Simulation summary

| crystal | space group | case | method | total magnetic moment per atom [Bohr magnetons per atom] | measured |
|---|---|---|---|---|---|
| trigonal CoPd | No. 164 | - | PBEsol | 1.0 | CoPd (phase not stated): saturation moment per atom 1.16 μB |
| Heusler FeCo2In | Fm-3m | +2% uniaxial strain along [111] | TPSS | 1.3 | - |
| orthorhombic PdFeB2 | No. 38 | - | PBE | 0.4 | - |
| cubic CoSi | No. 221 | at the lattice parameters of OsSi | PBEsol | 0.4 | - |
| MnPtAgAl | F-43m | - | r²SCAN+rVV10 | 1.0 | - |
| CrNbS4 | Cmmm | - | r2SCAN | 0.5 | - |
| rhombohedral Fe4CuCaO8 | No. 160 | - | PBE | 0.4 | - |
| tetragonal MnBaO2S | No. 123 | at the lattice parameters of BaTiO2S | RPBE | 0.7 | - |